Computed values

Compound  Space group  Case  Functional  Remark  Isotropic hyperfine coupling constant of ¹⁸¹Ta [MHz]
polar orthorhombic HfO2  Pca2_1  Ta_Hf–Al_Hf center, charge -1, spin 1/2, about C1 symmetry, nucleus: Ta with 7 O at 1.97 to 2.33 Å, part of the defect and with the most spin  PBEsol on HSE06 geometries  transition-metal guests' couplings missed their lab check; much of the isotropic part may be the PAW potential's error; the PAW potential made test molecules' isotropic parts too large; the electron may be partly the host's own; the orbital term is left out, and may be large; the isotropic part lacks core polarization  -277